At the r²SCAN level, an O atom (bonded to 1 In and 2 Ga; 3.07 Å from the defect) at interstitial H (charge -1; as H on metal; nearest metals In at 1.8 Å, In at 1.9 Å, Zn at 2.6 Å, Ga at 2.8 Å and In at 3.4 Å) in a-InGaZnO4 at a low density of 5.24 g/cm³ (remark: such values missed their lab check; a learned potential made the glass; usually not the lowest form at this charge; includes a lasting rearrangement of the glass; the sign means little, as η is near 1) shows a ¹⁷O C_Q of -4.95 MHz and an electric-field-gradient (EFG) asymmetry η of 0.95.